When tetragonal HgBeTe2 (#122) is calculated with r2SCAN, the incompressibility is 49 GPa.
We ran HSE06 on monoclinic Rb2Ta2WTeO12 (#12) and found that its formation energy per atom is -2.26 eV atom⁻¹.
We ran HSE06 on tetragonal Sc2MoO6 (#136) and found that its net magnetization is 0.00 μ_B/atom.
When a (011) slab of orthorhombic La2Ir2O7 (#74) is calculated with r2SCAN, the surface energy γ is 1.23 J/m2.